r2SCAN+rVV10 gives a single Mo adatom on Cu(100) an adatom–Cu bond length (shortest) at the most stable site of 2.60 Å, an adatom z coordinate at its ground-state site, with the clean surface's topmost atom at z = 0 of 1.88 Å, a q$_{Bader}$ at the most stable adsorption site of 0.36 e and a magnitude of the Hirshfeld atomic spin population N↑ − N↓ of the adatom at the minimum-energy site of 4.02 Bohr magnetons.